Calculated properties

DFT (r2SCAN) run on amorphous InGaZnO4 (cooled at 3 K/ps), In atom (bonded to 5 O; 3.41 Å from the defect) at an O vacancy holding two H (charge 0; as two H on metals; the missing O was bonded to 3 Ga; nearest metals Ga at 1.6 Å, Ga at 2.1 Å, Ga at 2.8 Å, Ga at 2.9 Å and Zn at 3.3 Å) (remark: not checked against measurements; a learned potential made the glass; includes a lasting rearrangement of the glass; with the core hole its sign may differ) finished: In 1s BE shift (initial state only) vs. mean In BE of the defect-free film = 0.28 eV, initial-state ΔBE(In 1s) vs. the same atom without the defect = -0.22 eV